calcium peroxide (CaO₂) (Immm, No. 71) by MACE-MPA-0 (machine-learned potential) -> bulk modulus B 95 GPa
Al2 Fe1 Mn1(110) surface (Fm-3m, No. 225), film thickness 6.1 Å by PBEsol -> surface energy 2.12 J/m²
La2PdPtPAsO2 (Pmm2) by PBEsol -> atomic volume 17.7 Å3/atom
Mo6 Nb1 V2 W3 (Cmmm, No. 65) by PBEsol (remark: without LO-TO splitting) -> top zone-centre optical mode 269 cm-1
Co4 Ge4 Sc1 Sn2(001) surface (I-42m, No. 121), film thickness 8.3 Å by r²SCAN -> ⟨dNN⟩ 2.376 Å, z_max − z_min of the slab's atomic positions 7.952 Å, shortest interatomic contact 2.272 Å
MgSc3Au2 (Pmc21), In substituting for Mg, 1 in 4 by r²SCAN -> unit-cell parameter a 4.658 Å, length of lattice vector b 8.418 Å, cell parameter along the c axis 6.377 Å, average distance from the dopant site to its 13 nearest neighbors 3.199 Å, ΔV_atom/V_atom 0.042 %
Cu3 Ga2 Y1(10-10) surface (P6₃/mmc, No. 194), film thickness 3.5 Å by r²SCAN -> ⟨dNN⟩ 2.485 Å, z_max − z_min of the slab's atomic positions 2.162 Å, shortest interatomic contact 2.384 Å
MgHg2ZnTe4 (R3m), (11-20) surface, 4.5 Å film by r²SCAN -> electron affinity (EA) 3.36 eV
O8 Sb2 Sr1 Zr1 (Cmmm, No. 65) by SevenNet-l3i5+D3(BJ) (machine-learned potential) -> Debye temperature derived from elastic moduli 485.8 K
Cu2 Ge2 Ni3(10-11) surface (R-3m, No. 166), film thickness 10.1 Å by HSE06 -> electron work function 4.73 eV
Ga4 Ir3 Pt1 Sr2 (P-4m2, No. 115), neutral Pt on the Ga site (site 1 of 3), 30-atom supercell, elemental reference states by PBEsol -> ΔEf 1.16 eV
Al2 Ca1 Mg5 (C2/m, No. 12) by HSE06 -> density of electronic states g(E) within roughly 0.4 eV on either side of the Fermi level 0.298 states/eV per atom
FeB-type hafnium monosilicide(001) surface, film thickness 7.8 Å by r²SCAN -> surface energy 2.49 J/m²
Th2PAsO (P2/m) by SevenNet-l3i5 (machine-learned potential) -> formation energy per atom -1.93 eV/atom
C2 In1 Nb4 Ni1 (P-6m2, No. 187), neutral In on the Nb site (site 2 of 2), 32-site supercell by HSE06 -> density of electronic states g(E) within roughly 0.4 eV on either side of the Fermi level 0.373 states/eV per atom
K2MgC2O6 (R-3m), Na substituting for Mg, 1 in 4 by HSE06 -> substitutional energy 4.25 eV
Cr1 Mo1 N4 Nb2 (C2/m, No. 12), neutral interstitial N, 32-site supercell by r²SCAN -> largest displacement of a host atom 0.458 Å
S4 Se4 Sn3 Zr1 (C2/m, No. 12), substitutional Te impurity at the S site (next to 2 Sn and 1 Zr), sublattice concentration 1/8 by PBEsol -> substitutional energy 0.71 eV
Al6 Ga2 N7 P1 (P3m1, No. 156), substitutional Zn impurity at the Ga site (next to 1 N), 12.5% Zn-doped by r²SCAN -> density of electronic states g(E) within roughly 0.4 eV on either side of the Fermi level 0.044 states/eV per atom
Nb2WMo3 (Cmmm), (010) surface, 20.2 Å film by r2SCAN+SOC -> electron work function 4.55 eV
In3 La2 Zn2 (P2₁/m, No. 11), substitutional Au impurity at the Zn site, sublattice concentration 1/8 by vdW-DF2 -> density of electronic states g(E) within roughly 0.4 eV on either side of the Fermi level 0.594 states/eV per atom
Ga2 Se1 Y2 (R-3m, No. 166), substitutional S impurity at the Se site, sublattice concentration 1/7 by r²SCAN -> substitutional energy -0.29 eV
MgHfPtZn (F-43m), neutral N interstitial, 32-atom cell, from the pure elements by PET-OMat-S (machine-learned potential) -> ΔEf -0.40 eV
Al3 Ga5 S1 Se7 (P3m1, No. 156) by rVV10 -> c13 11.90 GPa, c33 38.78 GPa, c44 8.35 GPa, ν (Hill average) 0.267